Computed values

Compound  Space group  Functional  Excess of the least direct gap over the band gap by DD-r2SCANH [eV]
CaHfN2  R-3m  DD-r²SCANH with spin-orbit coupling  0.79
K3GaS3  P2_1/c, #14  DD-r²SCANH with spin-orbit coupling  0.10
MgCdTe2  P-4m2, #115  DD-r²SCANH with spin-orbit coupling  0.00
BaZnGaF7  P2_1/c, #14  DD-r²SCANH with spin-orbit coupling  0.02
Mg2CdTeSe2  Cmc21  DD-r²SCANH with spin-orbit coupling  0.00
Ag2CdSiTe4  I-42m  DD-r²SCANH with spin-orbit coupling  0.00
CuAlTe2  I-42d  DD-r²SCANH with spin-orbit coupling  0.03
CdSc2S4  Fd-3m  DD-r²SCANH with spin-orbit coupling  0.00